DFT results

| Compound | Space group | observed | Method | Total (electronic + ionic) dielectric constant |
|---|---|---|---|---|
| CdTe | - | static permittivity = 10.2 (zincblende, 300 K) | LDA | 11.9 |
| α-Al2O3 | R-3c | static permittivity = 9.8 (corundum, possibly at 500 C) | LDA | 10.0 |
| gamma-CuCl | - | static permittivity = 10 (293 K, at 3 MHz) | PBEsol | 7.9 |
| Ca2Mg5Si8O24H2 | #12 | static permittivity = 8 (tremolite, 298 K) | B3LYP | 6.7 |